Relaxed structures from a DFT study of Re on Al's site in Al7BN8 (Cm)

They can include metastable forms and reference structures, such as a clean host or a free molecule. Learned potentials proposed many of the starting structures, and made any amorphous part.

A periodic cell (Al41B6N48Re, charge -3, net moment 3 μB), relaxed in DD-RSH-CAM with forces of up to 0.12 eV/Å left:
96
Lattice="9.7657 0 0.0055 4.8829 -9.1373 0.0027 -0.0177 0 -10.5579" pbc="T T T"
Al 0.003 -0.011 -10.557
Al 9.903 -9.133 -10.525
Al 5.034 -6.086 -10.515
Al 9.725 -6.115 -10.486
N 12.901 -6.065 -10.544
N 7.991 -3.089 -10.497
Al 9.863 -3.063 -10.513
Al 4.862 -3.032 -10.543
N 5.297 -7.653 -9.627
N 10.518 -7.637 -9.649
Al 12.375 -7.594 -9.639
Al 2.492 -4.599 -9.643
N 10.392 -4.581 -9.624
N 5.449 -4.513 -9.628
Al 7.375 -1.579 -9.634
Al 2.491 -1.454 -9.645
N 5.502 -1.549 -9.623
N 10.372 -1.51 -9.627
Al 7.368 -4.688 -9.544
Re 7.602 -7.275 -9.431
Al 9.789 -7.584 -7.899
Al 9.761 -4.58 -7.869
Al 4.942 -1.49 -7.852
Al 4.984 -7.581 -7.841
N 3.032 -4.707 -7.785
Al 4.959 -4.567 -7.846
N 7.92 -1.57 -7.789
N 3.032 -1.462 -7.791
Al 9.833 -1.529 -7.846
N 12.81 -7.455 -7.741
N 7.88 -4.228 -7.694
N 7.933 -7.94 -7.507
Al 7.382 -6.065 -7.176
N 10.421 -9.116 -6.987
Al 12.251 -9.093 -6.965
N 5.52 -6.063 -6.957
N 10.599 -6.081 -7.004
B 12.213 -6.092 -7.001
Al 2.48 -3.073 -6.982
N 10.409 -3.057 -6.987
N 5.677 -3.002 -6.991
B 7.343 -2.984 -6.978
N 0.802 -0.021 -6.976
B 2.45 -0.037 -6.912
N 12.741 -6.085 -5.359
N 7.85 -2.985 -5.37
Al 9.741 -9.128 -5.282
Al 4.872 -6.08 -5.268
N 7.994 -6.067 -5.329
Al 9.863 -6.088 -5.278
Al 4.986 -3.026 -5.254
Al 9.743 -3.045 -5.277
N 2.963 -0.067 -5.318
N 12.879 -9.124 -5.224
N 3.107 -3.058 -5.244
Al 0.109 -0.004 -5.242
N 5.488 -7.587 -4.36
Al 7.376 -7.571 -4.425
N 10.367 -7.628 -4.358
N 5.478 -4.571 -4.359
Al 7.362 -4.58 -4.439
Al 2.477 -4.544 -4.355
N 10.366 -4.546 -4.354
Al 12.246 -7.632 -4.347
Al 2.471 -1.584 -4.329
N 10.355 -1.556 -4.335
N 5.477 -1.487 -4.34
Al 7.358 -1.475 -4.337
Al 4.966 -7.618 -2.575
Al 9.831 -7.596 -2.572
N 7.922 -7.496 -2.598
N 7.909 -4.645 -2.628
Al 9.822 -4.593 -2.57
Al 4.947 -4.546 -2.578
Al 4.942 -1.528 -2.559
Al 9.833 -1.516 -2.555
N 12.812 -7.742 -2.512
N 3.032 -4.442 -2.521
N 3.022 -1.676 -2.513
N 7.918 -1.402 -2.502
N 5.691 -6.074 -1.766
B 7.35 -6.031 -1.808
N 5.554 -9.136 -1.723
Al 7.396 -9.11 -1.69
N 10.433 -6.095 -1.704
Al 12.263 -6.092 -1.684
Al 7.385 -3.073 -1.671
N 10.578 -3.051 -1.72
B 2.455 -3.036 -1.696
N 5.541 -3.04 -1.708
N 5.722 -0.001 -1.744
B 7.348 -0.022 -1.701
N 7.907 -5.935 -0.429
N 7.89 -0.045 -0.152
N 2.981 -3.047 -0.128
N 3.2 -0.074 -0.037

A periodic cell (Al41B6N48Re, charge +2, net moment 2 μB), relaxed in HSE06 with forces of up to 0.18 eV/Å left:
96
Lattice="9.7657 0 0.0055 4.8829 -9.1373 0.0027 -0.0177 0 -10.5579" pbc="T T T"
N 3.141 -0.05 -10.551
N 12.921 -6.103 -10.54
N 8.013 -3.032 -10.541
Al 9.889 -3.048 -10.531
N 10.371 -7.591 -9.662
Al 12.279 -7.592 -9.654
N 5.556 -7.641 -9.644
Re 7.548 -7.557 -9.616
Al 2.512 -4.615 -9.635
N 10.397 -4.578 -9.612
N 5.492 -4.544 -9.636
Al 7.363 -4.456 -9.587
N 5.471 -1.555 -9.624
Al 2.455 -1.538 -9.622
Al 7.365 -1.55 -9.641
N 10.36 -1.494 -9.623
N 8.097 -7.385 -7.883
Al 4.956 -4.584 -7.854
Al 9.793 -1.574 -7.856
Al 4.981 -7.628 -7.829
Al 9.977 -7.559 -7.848
N 12.83 -7.521 -7.813
N 3.052 -4.721 -7.787
Al 9.836 -4.549 -7.843
N 7.912 -4.339 -7.764
N 7.895 -1.643 -7.793
Al 4.955 -1.509 -7.839
N 2.998 -1.417 -7.739
N 10.41 -9.118 -7.002
N 5.55 -6.102 -6.995
N 10.645 -6.053 -6.992
B 12.239 -6.049 -6.962
Al 7.372 -5.946 -6.955
Al 2.487 -3.12 -6.951
N 10.422 -3.05 -6.976
N 5.692 -3.041 -7.012
B 7.336 -3.017 -6.995
N 0.844 -0.073 -6.981
Al 7.376 -0.005 -6.98
B 2.315 -0.408 -6.783
N 12.743 -6.1 -5.398
N 7.85 -3.035 -5.398
N 2.944 -0.083 -5.422
Al 4.87 -6.1 -5.278
N 8.016 -6.093 -5.258
Al 9.895 -6.092 -5.254
Al 5.004 -3.055 -5.258
Al 9.747 -3.054 -5.264
Al 4.871 -0.022 -5.291
N 7.996 -0.008 -5.254
N 3.126 -3.073 -5.239
Al 0.089 -0.024 -5.224
N 10.346 -7.655 -4.369
Al 12.237 -7.657 -4.373
N 5.487 -7.606 -4.372
Al 7.354 -7.602 -4.426
Al 2.485 -4.557 -4.353
N 5.49 -4.603 -4.365
Al 7.366 -4.589 -4.392
N 5.478 -1.506 -4.362
Al 7.359 -1.496 -4.361
N 10.371 -4.551 -4.35
Al 2.476 -1.621 -4.316
N 10.367 -1.564 -4.335
Al 4.936 -7.645 -2.6
Al 9.838 -7.599 -2.589
N 7.895 -7.465 -2.55
Al 9.839 -4.589 -2.581
Al 4.939 -4.542 -2.596
Al 4.959 -1.544 -2.584
Al 9.823 -1.526 -2.565
N 12.792 -7.758 -2.526
N 7.897 -4.731 -2.547
N 3.029 -4.438 -2.506
N 3.039 -1.661 -2.5
N 7.909 -1.398 -2.515
B 7.272 -6.08 -2
N 5.725 -6.096 -1.788
N 5.707 -0.001 -1.758
N 10.431 -6.096 -1.719
Al 12.274 -6.103 -1.705
B 2.447 -3.07 -1.711
N 5.539 -3.052 -1.713
Al 7.372 -3.054 -1.7
N 10.587 -3.056 -1.726
N 0.655 -0.003 -1.718
Al 2.48 -0.012 -1.746
B 7.342 -0.007 -1.749
N 2.98 -3.055 -0.11
N 7.864 -0.003 -0.128
Al 5.049 -6.07 -0.009
N 7.932 -5.996 -0.045
Al 9.847 -6.048 0.004
Al 4.878 -3.049 0
Al 5.093 -0.024 -0.001
Al 9.759 -0.022 -0.008

A periodic cell (Al41B6N48Re, charge -3, net moment 3 μB), relaxed in HSE06 with forces of up to 0.25 eV/Å left:
96
Lattice="9.7657 0 0.0055 4.8829 -9.1373 0.0027 -0.0177 0 -10.5579" pbc="T T T"
Al 9.905 -9.128 -10.523
Al 5.049 -6.085 -10.515
Al 9.727 -6.121 -10.481
N 12.916 -6.065 -10.544
N 7.993 -3.091 -10.496
Al 9.864 -3.068 -10.512
Al 4.861 -3.029 -10.543
N 5.312 -7.658 -9.627
N 10.533 -7.637 -9.648
Al 12.389 -7.594 -9.637
Al 2.496 -4.602 -9.641
N 10.395 -4.586 -9.622
N 5.448 -4.509 -9.626
Al 7.375 -1.58 -9.633
Al 2.489 -1.451 -9.645
N 5.501 -1.547 -9.623
N 10.371 -1.513 -9.628
Al 7.368 -4.689 -9.54
Re 7.596 -7.289 -9.44
Al 9.788 -7.581 -7.906
Al 9.76 -4.581 -7.87
Al 4.94 -1.486 -7.852
Al 4.992 -7.581 -7.838
N 3.033 -4.71 -7.782
Al 4.96 -4.561 -7.844
N 7.918 -1.568 -7.788
N 3.03 -1.465 -7.792
Al 9.831 -1.532 -7.847
N 12.817 -7.451 -7.738
N 7.881 -4.223 -7.691
N 7.93 -7.944 -7.512
Al 7.38 -6.062 -7.181
N 10.419 -9.111 -6.989
Al 12.25 -9.089 -6.966
N 5.519 -6.059 -6.957
N 10.602 -6.081 -7.005
B 12.215 -6.093 -7.001
Al 2.477 -3.076 -6.981
N 10.405 -3.059 -6.986
N 5.677 -2.997 -6.989
B 7.342 -2.981 -6.979
N 0.802 -0.024 -6.977
B 2.45 -0.04 -6.916
N 12.739 -6.086 -5.36
N 7.845 -2.982 -5.372
Al 9.737 -9.125 -5.285
Al 4.871 -6.079 -5.267
N 7.995 -6.066 -5.335
Al 9.864 -6.089 -5.279
Al 4.986 -3.023 -5.252
Al 9.74 -3.049 -5.276
N 2.957 -0.07 -5.322
N 12.88 -9.124 -5.225
N 3.108 -3.059 -5.244
Al 0.108 -0.004 -5.242
N 5.487 -7.586 -4.361
Al 7.376 -7.57 -4.431
N 10.365 -7.628 -4.357
N 5.476 -4.57 -4.358
Al 7.36 -4.581 -4.443
Al 2.475 -4.544 -4.353
N 10.363 -4.547 -4.351
Al 12.245 -7.633 -4.345
Al 2.468 -1.588 -4.326
N 10.351 -1.559 -4.336
N 5.474 -1.481 -4.339
Al 7.356 -1.471 -4.333
Al 4.964 -7.618 -2.576
Al 9.831 -7.594 -2.571
N 7.921 -7.496 -2.603
N 7.906 -4.649 -2.63
Al 9.82 -4.595 -2.566
Al 4.945 -4.545 -2.577
Al 4.94 -1.527 -2.558
Al 9.831 -1.517 -2.556
N 12.811 -7.743 -2.51
N 3.029 -4.439 -2.516
N 3.02 -1.676 -2.508
N 7.915 -1.403 -2.496
N 5.693 -6.074 -1.769
B 7.351 -6.033 -1.81
N 5.551 -9.136 -1.726
Al 7.393 -9.106 -1.69
N 10.432 -6.096 -1.698
Al 12.264 -6.093 -1.681
Al 7.383 -3.077 -1.67
N 10.578 -3.051 -1.721
B 2.454 -3.035 -1.695
N 5.539 -3.039 -1.708
N 5.723 0.001 -1.743
B 7.348 -0.022 -1.701
N 7.906 -5.938 -0.432
N 7.893 -0.047 -0.155
N 2.978 -3.046 -0.128
N 3.199 -0.068 -0.036
Al 0.027 -0.015 -0.001

A periodic cell (Al41B6N48Re, charge +2, net moment 2 μB), relaxed in DD-RSH-CAM with forces of up to 0.13 eV/Å left:
96
Lattice="9.7657 0 0.0055 4.8829 -9.1373 0.0027 -0.0177 0 -10.5579" pbc="T T T"
N 12.919 -6.101 -10.539
N 8.012 -3.032 -10.54
Al 9.888 -3.048 -10.531
N 3.14 -0.046 -10.549
N 10.375 -7.591 -9.663
Al 12.282 -7.593 -9.654
N 5.553 -7.638 -9.643
Re 7.541 -7.555 -9.618
Al 2.511 -4.614 -9.634
N 10.399 -4.576 -9.612
N 5.493 -4.543 -9.636
Al 7.363 -4.455 -9.586
N 5.473 -1.554 -9.624
Al 7.365 -1.55 -9.64
Al 2.455 -1.537 -9.621
N 10.361 -1.495 -9.622
Al 9.976 -7.558 -7.85
N 8.098 -7.376 -7.895
Al 4.956 -4.583 -7.854
Al 9.796 -1.577 -7.854
Al 4.981 -7.626 -7.827
N 12.832 -7.526 -7.813
N 3.052 -4.717 -7.787
Al 9.836 -4.55 -7.844
N 7.912 -4.341 -7.764
N 7.899 -1.641 -7.794
Al 4.958 -1.507 -7.839
N 2.998 -1.421 -7.737
N 10.411 -9.116 -7.002
N 5.552 -6.101 -6.995
N 10.644 -6.054 -6.991
B 12.238 -6.048 -6.958
Al 7.374 -5.947 -6.958
N 10.421 -3.054 -6.976
N 5.691 -3.04 -7.011
B 7.335 -3.016 -6.994
N 0.842 -0.077 -6.978
Al 7.376 -0.007 -6.979
Al 2.485 -3.121 -6.948
B 2.314 -0.409 -6.782
N 12.745 -6.1 -5.396
N 7.852 -3.035 -5.397
N 2.945 -0.087 -5.423
Al 4.872 -6.099 -5.279
N 8.014 -6.093 -5.26
Al 9.893 -6.093 -5.253
Al 5.002 -3.054 -5.258
Al 9.748 -3.055 -5.264
Al 4.872 -0.022 -5.292
N 7.995 -0.009 -5.254
N 3.124 -3.074 -5.238
Al 0.088 -0.027 -5.222
N 10.346 -7.654 -4.369
Al 12.236 -7.658 -4.375
N 5.486 -7.608 -4.374
Al 7.352 -7.603 -4.431
Al 2.483 -4.556 -4.353
N 5.489 -4.601 -4.367
Al 7.364 -4.589 -4.395
N 5.478 -1.506 -4.362
Al 7.357 -1.496 -4.363
N 10.37 -4.553 -4.349
Al 2.474 -1.623 -4.317
N 10.366 -1.565 -4.333
Al 4.936 -7.646 -2.601
Al 9.839 -7.599 -2.589
N 7.894 -7.469 -2.556
Al 9.84 -4.591 -2.582
Al 4.939 -4.54 -2.598
Al 4.959 -1.543 -2.584
Al 9.823 -1.526 -2.564
N 12.792 -7.756 -2.527
N 7.896 -4.73 -2.55
N 3.029 -4.44 -2.506
N 3.039 -1.658 -2.504
N 7.909 -1.4 -2.517
B 7.27 -6.08 -2.005
N 5.722 -6.095 -1.789
N 5.707 -0.002 -1.756
B 7.341 -0.007 -1.75
N 10.431 -6.095 -1.719
Al 12.273 -6.103 -1.703
B 2.446 -3.071 -1.709
N 5.539 -3.052 -1.713
Al 7.371 -3.054 -1.699
N 10.586 -3.057 -1.725
N 0.656 -0.002 -1.718
Al 2.48 -0.013 -1.745
N 2.984 -3.054 -0.105
N 7.867 -0.004 -0.123
Al 5.046 -6.067 -0.008
N 7.94 -5.995 -0.038
Al 9.853 -6.047 0.006
Al 4.88 -3.048 0
Al 5.094 -0.024 0
Al 9.761 -0.022 -0.008

A periodic cell (Al41B6N48Re, charge +2, atomic moments summing to 1.8 μB), relaxed in r2SCAN with forces of up to 0.28 eV/Å left:
96
Lattice="9.7657 0 0.0055 4.8829 -9.1373 0.0027 -0.0177 0 -10.5579" pbc="T T T"
Al 9.832 -6.05 -10.55
N 12.918 -6.102 -10.541
N 8.012 -3.031 -10.54
Al 9.887 -3.049 -10.53
N 10.378 -7.592 -9.661
Al 12.283 -7.594 -9.653
N 5.539 -7.639 -9.643
Re 7.538 -7.559 -9.615
Al 2.512 -4.613 -9.635
N 10.4 -4.578 -9.612
N 5.495 -4.543 -9.637
Al 7.364 -4.457 -9.587
N 5.475 -1.555 -9.623
Al 2.458 -1.539 -9.621
Al 7.367 -1.549 -9.64
N 10.364 -1.495 -9.623
N 8.1 -7.389 -7.872
Al 4.955 -4.583 -7.855
Al 9.794 -1.573 -7.857
Al 4.977 -7.628 -7.826
Al 9.974 -7.56 -7.849
N 12.831 -7.527 -7.814
N 3.053 -4.716 -7.789
Al 9.835 -4.55 -7.844
N 7.913 -4.344 -7.766
N 7.899 -1.639 -7.796
Al 4.954 -1.509 -7.839
N 2.999 -1.42 -7.74
N 10.411 -9.119 -7.001
N 5.549 -6.101 -6.994
N 10.64 -6.053 -6.992
B 12.236 -6.047 -6.958
Al 7.373 -5.949 -6.957
Al 2.487 -3.119 -6.952
N 10.421 -3.05 -6.976
N 5.687 -3.041 -7.012
B 7.335 -3.018 -6.995
N 0.84 -0.073 -6.98
Al 7.377 -0.007 -6.981
B 2.315 -0.404 -6.783
N 12.747 -6.099 -5.392
N 7.854 -3.034 -5.394
N 2.947 -0.084 -5.418
Al 4.872 -6.099 -5.277
N 8.014 -6.092 -5.257
Al 9.892 -6.092 -5.253
Al 5.001 -3.054 -5.257
Al 9.749 -3.054 -5.263
Al 4.873 -0.022 -5.29
N 7.995 -0.009 -5.253
N 3.125 -3.073 -5.239
Al 0.087 -0.024 -5.223
N 10.348 -7.654 -4.369
Al 12.237 -7.655 -4.373
N 5.489 -7.606 -4.372
Al 7.355 -7.604 -4.428
Al 2.485 -4.557 -4.353
N 5.492 -4.601 -4.366
Al 7.367 -4.586 -4.393
N 5.48 -1.506 -4.361
Al 7.359 -1.497 -4.361
N 10.372 -4.552 -4.349
Al 2.477 -1.619 -4.316
N 10.37 -1.564 -4.335
Al 4.935 -7.645 -2.601
Al 9.837 -7.6 -2.59
N 7.895 -7.468 -2.555
N 7.898 -4.726 -2.551
Al 9.838 -4.59 -2.582
Al 4.937 -4.541 -2.598
Al 4.958 -1.542 -2.585
Al 9.822 -1.527 -2.566
N 12.794 -7.753 -2.529
N 3.03 -4.442 -2.509
N 3.041 -1.657 -2.505
N 7.911 -1.402 -2.518
B 7.269 -6.078 -2.005
N 5.72 -6.095 -1.789
N 5.703 -0.001 -1.758
B 7.34 -0.007 -1.751
N 10.429 -6.096 -1.719
Al 12.273 -6.103 -1.707
B 2.445 -3.071 -1.709
N 5.538 -3.052 -1.713
Al 7.372 -3.054 -1.701
N 10.582 -3.057 -1.725
N 0.654 -0.002 -1.718
Al 2.481 -0.011 -1.749
N 2.984 -3.055 -0.104
N 7.866 -0.004 -0.123
Al 5.044 -6.067 -0.01
N 7.941 -5.988 -0.045
Al 4.881 -3.047 0.001
N 3.165 -0.058 0
Al 5.094 -0.024 0
Al 9.759 -0.025 -0.008
